Within LDA, Pb3S2Te (Immm) is found to have an E_form of -0.49 eV/atom.
YRh2InGe (P4/nmm, #129) was studied in SevenNet-0 (machine-learned potential), where its elastic stiffness coefficient c44 equals 3.58 GPa and its Poisson's ratio from the Hill-averaged bulk and shear moduli equals 0.458.
Within PBEsol+DMFT, TiCoCuIr (F-43m) is found to have a largest persistent d-electron local moment in the paramagnet of 1.025 Bohr magnetons, a largest instantaneous d-electron local moment of 1.675 Bohr magnetons and a quasiparticle mass enhancement of 2.488.
Within AM05+U, americium dioxide (I41/amd, #141) (remark: doubtful) is found to have an electronic density of states near the Fermi level (within about 0.2 eV) of 0.133 states/eV per atom and a spin polarization near the Fermi level of 100 %.
Sr2MnBr6 (R-3, #148) (same cell size and shape as Ca2MnBr6) was studied in rev-vdW-DF2, where its theoretical bandgap equals 1.90 eV.
CsScMnI6 (P312, #149) was studied in LDA, where its maximum local spin moment equals 4.214 Bohr magnetons.
Sc3Co2Al4 (P-6, #174) (ferromagnetic) was studied in MS0, where its net magnetic moment μ equals 0.08 μB/atom.
Within HSE, MoRu8 (I4/mmm, #139) is found to have a theoretical bandgap of 0.00 eV.
Cd2HgZnS4 (Pm) (+1.5% biaxial strain in the (001) plane) was studied in GLLB-SC, where its directionally averaged hole effective mass (harmonic mean) equals 0.387 m₀.
Ti2Nb3Ru5 (P4/mmm, #123) (external pressure of 10 GPa) was studied in r2SCAN+SOC, where its electronic density of states near the Fermi level (within about 0.2 eV) equals 0.836 states/eV per atom.
Sc2BiSbS6 (Cm, #8) was studied in r2SCAN+D3(BJ), where its ρ_calc equals 4.417 g/cm^3, its average distance from each atom to its closest neighbor equals 2.580 Å, its unit cell dimension a equals 18.39 Å, its b equals 3.816 Å, its c-axis length equals 6.615 Å and its angle between the a and c axes of the conventional cell equals 96.93 °.
Within vdW-DF-C09, Fe3IrN (Pm-3m, #221) (remark: doubtful: it includes the strain energy of another functional's geometry) is found to have an E_form of -0.18 eV/atom.
When O2 (γ, Pm-3n) is measured, the density is 1.34 g/cm³ (crystallographic). oxygen (Cmme, #67) was studied in rVV10, where its ρ_calc equals 2.224 g/cm^3, its unit cell dimension a equals 3.086 Å and its shortest O nearest-neighbor distance equals 1.226 Å.
Rh7Ni5 (Pmm2, #25) was studied in SevenNet-l3i5 (machine-learned potential), where its cell volume per atom equals 13.1 Å3/atom.
InGaBi2 (Ama2, #40) was studied in MACE-MPA-0 (machine-learned potential), where its G_VRH equals 12.23 GPa, its Hill Young's modulus E_H equals 32.74 GPa, its highest zone-center phonon frequency of the computed cell equals 164.9 cm⁻¹, its energy relative to the I-42d ordering equals 4.207 meV/atom, its Poisson's ratio from the Hill-averaged bulk and shear moduli equals 0.338 and its speed of sound (longitudinal, polycrystalline) equals 2.674 km s⁻¹.
Rb2PbI4 (C2/m, #12) was studied in r²SCAN, where its unit cell dimension a equals 15.04 Å, its b equals 4.812 Å, its c-axis length equals 10.08 Å, its ρ_calc equals 4.553 g/cm^3, its average distance from each atom to its closest neighbor equals 3.379 Å and its angle between the a and c axes of the conventional cell equals 117.7 °.
C28H14F2N4 (P-1, #2) was studied in r2SCAN+D3(BJ) (remark: doubtful: the gap is so narrow that the bands may be inverted), where its average electron effective mass equals 0.84 m₀.
Sc2PdSi2 (C2/m, #12) was studied in PET-OMAD-S (machine-learned potential), where its G_VRH equals 58.00 GPa, its Hill Young's modulus E_H equals 148.8 GPa, its Poisson's ratio from the Hill-averaged bulk and shear moduli equals 0.283, its speed of sound (longitudinal, polycrystalline) equals 6.210 km s⁻¹, its polycrystalline transverse sound velocity equals 3.418 km s⁻¹ and its Debye temperature from elastic constants equals 442.1 K.
Within GGA-PBEsol, Sc2Hf2O7 (Fd-3m, #227) is found to have an E_form of -3.45 eV/atom.
Within DSH, Ba2ZnO3 (Immm) (+1% uniaxial strain along [100]) is found to have a theoretical minimum direct energy gap of 3.199 eV.
Within SevenNet-l3i5 (machine-learned potential), scandium chloride (P63/m, #176) (remark: doubtful: it relaxed to a cell whose proportions differ from the given one's by over 8%) is found to have a G_VRH of 4.09 GPa, a Hill Young's modulus E_H of 10.29 GPa, an elastic stiffness coefficient c11 of 2.63 GPa, an elastic stiffness coefficient c12 of 1.31 GPa, an elastic stiffness coefficient c13 of 1.21 GPa and an elastic stiffness coefficient c33 of 97.87 GPa.
Within GGA-PBEsol, LaAu3O4 (Pm-3n, #223) is found to have an E_form of -0.96 eV/atom.
Within mBEEF, dinickel boride (I4/mcm, #140) (+1% strain applied along the [001] axis) is found to have an electronic density of states near the Fermi level (within about 0.2 eV) of 0.557 states/eV per atom.
MnCoBi3 (Cmmm, #65) (+1.8% shear, axes [001] and [010]) was studied in GGA-PBEsol, where its electronic density of states near the Fermi level (within about 0.2 eV) equals 0.601 states/eV per atom, its spin polarization near the Fermi level equals -6.88 %, its maximum local spin moment equals 3.659 Bohr magnetons, its strain energy equals 0.155 meV/atom and its stress in shear equals 0.112 GPa.